First-principles data

When a Ga atom (bonded to 5 O; to 4 O without the defect; 2.79 Å from the defect) at an O vacancy holding one H (charge +1; as H on metal; the missing O was bonded to 3 Ga; nearest metals Ga at 1.6 Å, Ga at 2.8 Å, Ga at 3.0 Å, Ga at 3.1 Å and Ga at 3.3 Å) in a-Ga2O3 is calculated with r²SCAN (remark: not checked against measurements; a learned potential made the glass; without the cell's charged background, about 0.2 eV higher per unit of positive charge; with the core hole its sign may differ), the Ga 1s binding energy shift in the initial-state approximation, relative to the Ga mean in the pristine film is 0.20 eV and the defect-induced initial-state shift in the Ga 1s binding energy of the same atom is 0.09 eV.
We ran r²SCAN on a Ga atom (bonded to 4 O; 2.55 Å from the defect) at interstitial H (charge -1; as H on metal; nearest metals Ga at 1.6 Å, Ga at 2.5 Å, Ga at 2.9 Å, Ga at 3.0 Å and Ga at 3.2 Å) in a-GaZnO (Ga:Zn = 2:1) (remark: not checked against measurements; a learned potential made the glass; usually not the lowest form at this charge; without the cell's charged background, about 0.2 eV higher per unit of positive charge; with the core hole its sign may differ) and found that its Ga 1s binding energy shift in the initial-state approximation, relative to the Ga mean in the pristine film is -0.25 eV and its defect-induced initial-state shift in the Ga 1s binding energy of the same atom is -0.15 eV.
We ran r²SCAN on a Ga atom (with a share of the trapped electrons; neighbours O at 1.87, 1.91 and 1.94 Å; nearest metal Ga at 2.39 Å; 4.64 Å from the defect) at interstitial H (charge -1; as a hydroxyl; nearest metals Ga at 2.3 Å, Zn at 2.5 Å, In at 2.6 Å, Ga at 3.1 Å and In at 3.1 Å) in amorphous In-Ga-Zn oxide (In:Ga:Zn = 2:3:1) (remark: not checked against measurements; a learned potential made the glass; metals trap two of the electrons, and in HSE06 such forms are almost never as stable as charge +1; includes a lasting rearrangement of the glass; without the cell's charged background, about 0.2 eV higher per unit of positive charge; with the core hole its sign may differ) and found that its Ga 1s binding energy shift in the initial-state approximation, relative to the Ga mean in the pristine film is 0.12 eV and its defect-induced initial-state shift in the Ga 1s binding energy of the same atom is -0.41 eV.
When a Ga atom (bonded to 5 O; 3.53 Å from the defect) at an O vacancy (charge 0; the missing O was bonded to 1 In, 1 Ga and 1 Zn; nearest metals Ga at 1.5 Å, In at 1.8 Å, Zn at 2.5 Å, Ga at 3.3 Å and Ga at 3.5 Å) in a-In–Ga–Zn–O with cation ratio In:Ga:Zn = 1:4:1 is calculated with r²SCAN (remark: not checked against measurements; a learned potential made the glass; with the core hole its sign may differ), the Ga 1s binding energy shift in the initial-state approximation, relative to the Ga mean in the pristine film is 0.15 eV and the defect-induced initial-state shift in the Ga 1s binding energy of the same atom is -0.14 eV.
We ran r²SCAN on a Ga atom (bonded to 4 O; 2.88 Å from the defect) at an O vacancy (charge 0; the missing O was bonded to 3 Ga; nearest metals Ga at 1.6 Å, Ga at 1.7 Å, Ga at 2.3 Å, Ga at 2.9 Å and Ga at 3.1 Å) in a-InGaO (In:Ga = 1:2) (remark: not checked against measurements; a learned potential made the glass; with the core hole its sign may differ) and found that its Ga 1s binding energy shift in the initial-state approximation, relative to the Ga mean in the pristine film is -0.39 eV and its defect-induced initial-state shift in the Ga 1s binding energy of the same atom is -0.07 eV.